DFT results

amorphous InGaZnO4 (a-InGaZnO4), O atom (bonded to 3 Ga; 2.61 Å from the defect) at an O vacancy holding two H (charge +2; as one H on metal and a hydroxyl; the missing O was bonded to 1 In and 2 Ga; nearest metals Ga at 1.9 Å, Ga at 2.1 Å, In at 2.3 Å, Zn at 2.9 Å and Zn at 3.1 Å) | LAK on r2SCAN geometries (remark: such values missed their lab check; a learned potential made the glass; includes a lasting rearrangement of the glass) | quadrupole coupling C_Q of ¹⁷O: 5.28 MHz